Simulation summary

Formula, Case, Functional, Remark, Binding-energy shift of the Al 2p3/2 photoelectron peak relative to the Al site with 3 Al–C bonds in the gas-phase AlEt3 precursor [eV], Initial-state part of the Al 2p3/2 shift (relative to Al bonded to 3 C in gaseous AlEt3) [eV], Final-state (screening) part of the Al 2p3/2 shift (relative to Al bonded to 3 C in gaseous AlEt3) [eV]
amorphous Al₂O₃ with a surface OH density of 7.2 nm⁻², "Al atom (bonded to 3 C, and to O of the surface) of intact adsorbed AlEt3, coverage 0.90 per nm²", r2SCAN ΔSCF on r2SCAN+rVV10 geometries, "not checked against measurements; one small patch, and a learned potential made the glass; the surface is metastable, as it has a lower form", -2.03, -1.13, -0.90